According to rev-vdW-DF2//r2SCAN+rVV10, the reaction Ge2H6(g) → GeH3* + GeH3* (dissociative adsorption; GeH3 goes to the Si atom and GeH3 to the C atom) at the two atoms of one dimer (bare Si and bare C) on otherwise H-terminated Si(001)-(2×1) (slab model with a 2.36 nm² lateral cell) (remark: not checked against measurements; other bonds change too; the product isn't quite the equation's) has a ΔE_rxn from the separated reactants to the product of -0.97 eV.